amorphous In-Ga-Zn oxide (In:Ga:Zn = 3:2:1), Zn atom (neighbours O at 1.88, 1.92, 2.12 and 2.16 Å; nearest metal Ga at 3.04 Å; 2.79 Å from the defect) at interstitial H (charge +1; as a hydroxyl; nearest metals In at 2.5 Å, Zn at 2.5 Å, Zn at 2.8 Å, In at 2.9 Å and In at 3.0 Å) / HSE06 ΔSCF on r²SCAN geometries (remark: not checked against measurements; a learned potential made the glass; without the cell's charged background, about 0.2 eV higher per unit of positive charge) / core-electron binding energy shift ΔCEBE of Zn 2p from the Zn mean in the defect-free film 0.36 eV
hexagonal La2O3 [P-3m1], Cr on La's site, net spin 0 μB at charge +3 and 1 μB at charge +2 / HISS + one-dimensional multiphonon theory with HSE06 coupling (remark: a lower electronic state was found; the host also self-traps holes; such values missed their lab check badly, and real capture can be far faster) / hole capture cross-section σp at 300 K via direct multiphonon emission, defect charge q = +2 before capture 9.8e-19 cm²
near-interface trivalent silicon (two Si back bonds, one O back bond), SiO2 on Si(001), 1.2 Å into the Si from interface 1, total charge 0, reaction: Si• + H2 → Si-H + H / r2SCAN (remark: one path at one site in one model; the same calculation in HSE06 missed its lab check) / ΔE_rxn (separated reactants → separated products) 1.02 eV
TiSi2 [Fddd], Sb migration by the vacancy mechanism, on Si's site, paired with a vacancy of Si, axes a < b < c / RPBE on r²SCAN geometries (remark: not checked against measurements; activation energies built on it missed their lab check) / activation energy for migration within the (001) plane 0.94 eV / upper bound on the migration barrier for three-dimensional diffusion 1.02 eV / energy of the highest solute–vacancy exchange transition state above the lowest-energy solute–vacancy pair 0.77 eV
amorphous Ga-Zn oxide (Ga:Zn = 1:2), Zn atom (bonded to 4 O; 3.20 Å from the defect) at interstitial H (charge -1; as a hydroxyl; nearest metals Ga at 2.4 Å, Ga at 2.6 Å, Zn at 2.6 Å, Zn at 2.8 Å and Zn at 3.0 Å) / HSE06 on r²SCAN geometries (remark: such values missed their lab check; a learned potential made the glass; metals trap two of the electrons, and in HSE06 such forms are almost never as stable as charge +1; the sign means little, as η is near 1) / electric quadrupole interaction constant C_Q(⁶⁷Zn) 16.7 MHz
c-In2O3, N-Ti pair (N_{O}–Ti_{In}), charge 0, C1 symmetry, local vibrational mode: the highest of 3, mainly a stretch of Ti-N / r2SCAN (remark: the structure may be metastable in r2SCAN) / mode kinetic energy fraction on the defect N 0.76 / fractional contribution to the mode kinetic energy from a Ti neighbour 1.85 Å away from the N of the defect 0.09 / fractional contribution to the kinetic energy of the mode from one oxygen atom located 2.73 Å from the defect nitrogen 0.03 / angle of the mode eigenvector to a ⟨111⟩ axis at the defect's nitrogen atom 15 °
m-HfO2, N-Sc pair (N_{O}–Sc_{Hf}), charge -1, spin 1/2, on the O site with 4 Hf at a mean 2.20 Å, about C1 symmetry, nucleus: O with 4 Hf at 2.12 to 2.29 Å, 2.61 Å from the atom with the most spin / DD-PBE0 on HSE06 geometries (remark: this charge is never the stable one; the sign means little, as η is near 1) / ¹⁷O nuclear quadrupole coupling e²Qq/h -0.70 MHz
α-GaN, Li-Sn pair (Li_{Ga}–Sn_{Ga}), charge -1, atom: Li with 4 N at 2.00 to 2.05 Å, part of the defect / PBEsol ΔSCF on r²SCAN geometries (remark: such values missed their lab check, which had only other elements) / Li 1s XPS chemical shift vs. Li on the Ga site (q = -2) 0.41 eV
shorted capacitor of polar (Pca21) Hf0.5Zr0.5O2 (001) on Ti-ended TiN(111) and under Au(111), 8 cation planes thick, ordered alloy, rock-salt TiN and fcc Au strained to fit the film, abrupt single-domain model, polarization counted from cubic fluorite / r²SCAN+rVV10 (remark: not checked against measurements; an electrode reconstructed; such voltages were far off in lab checks, mostly with the wrong sign) / built-in potential Vbi (n-type Schottky barrier at the top electrode minus that at the bottom, at D = 0) 2.00 V
gas-phase ligand exchange Ru(EtCp)(dmpd) + AlCl3 → Ru(EtCp)Cl + Al(dmpd)Cl2, dmpd: 2,4-dimethylpentadienyl / transition-state theory with Eckart tunneling on ωB97M-V//ωB97X-D3(BJ) (remark: not checked against measurements; in ωB97M-V at 300 °C it's limited by the products' separation, so only an upper bound; overstated, as the saddle lies below the reactants; the pair may be trapped as a complex) / log10(k∞/cm³ molecule⁻¹ s⁻¹) at 100 °C -30.8 / log10(k∞/cm³ molecule⁻¹ s⁻¹) at 200 °C -25.9 / log10(k∞/cm³ molecule⁻¹ s⁻¹) at 300 °C -22.7 / log10(k∞/cm³ molecule⁻¹ s⁻¹) at 400 °C -20.4
a-InGaZnO (In:Ga:Zn = 2:1:1), Ga atom (bonded to 4 O; 3.32 Å from the defect) at an O vacancy with one H 3.7 Å away (charge -1; as H on metal; the missing O was bonded to 1 In, 1 Ga and 1 Zn; the metals nearest to the vacant site are In at 2.2 Å, In at 2.6 Å, Ga at 3.3 Å, Zn at 3.6 Å and Ga at 3.8 Å) / LAK on r²SCAN geometries (remark: such values missed their lab check; a learned potential made the glass; it may ionize in a larger cell; metals trap two of the electrons, and in HSE06 such forms are almost never as stable as charge +1; includes a lasting rearrangement of the glass) / NQCC C_Q for Ga-71 -19.4 MHz
Ta-site Rh in amorphous Ta50N32O18, site-averaged / PBEsol on r²SCAN geometries (remark: not checked against measurements; a learned potential made the glass; only 1 site gave a value; sites were chosen for an easy hop of the host's atom) / difference in vacancy-mediated diffusion activation energy from Ta self-diffusion, taken as barrier difference less vacancy binding energy 0.58 eV
In interstitial near the amorphous Al2O3/amorphous InGaZn4O7 interface, 1.6 Å past interface 2 into the amorphous InGaZn4O7, for q = +3 bound to 5 O, for q = +1 bound to 4 O + 1 Zn / r2SCAN (remark: one site in one model; shallow levels aren't counted; includes a wider rearrangement of the stack; the defect moves or rebonds away from this site; its depth differs with its charge) / thermodynamically stable charge state for all Fermi levels in the gap of amorphous InGaZn4O7 3 e
elementary step CH3NH2* + * → CH3NH* + H* on Pt(111) / RPBE//rev-vdW-DF2 (remark: not checked against measurements) / reaction energy E_rxn, non-interacting separate adsorbates 0.74 eV
bare monoclinic ZrO2(-111), surface Zr atom (bonded to 6 O, and to C of the adsorbate; 1.3 Å below the adsorbate-free surface's top heavy atom; one of 3 alike) beside intact adsorbed MgCp2, coverage 0.75 per nm² / r²SCAN on r²SCAN+rVV10 geometries (remark: partly dissociated, with a bond stretched by over 18%) / atoms-in-molecules (AIM) charge on Zr in the ground state 2.62 e / final-state Bader charge of Zr, including the core-hole charge 2.61 e / difference between the highest and lowest initial-state Zr 3d5/2 shifts of like atoms 0.33 eV
freestanding (101)-oriented rutile GeO2 (P42/mnm) film 6 cation layers thick, 2×1 in-plane cell, uptake of 2 NH3 per face per 46 Å² / r²SCAN+rVV10 (remark: not checked against measurements) / average cation Bader charge in cation layer 1 from the surface (averaged over both surfaces) 2.47 e / average cation Bader charge in cation layer 2 from the surface (averaged over both surfaces) 2.59 e / average cation Bader charge in cation layer 3 from the surface (averaged over both surfaces) 2.59 e